Calculated properties

At the r2SCAN meta-GGA level, ZnSe (zinc monoselenide) in P6₃mc shows an elastic constant C11 of 108 GPa, an elastic constant C12 of 49.3 GPa, an elastic constant C13 of 37.5 GPa, an elastic constant C33 of 122 GPa and an elastic constant C44 of 25.9 GPa.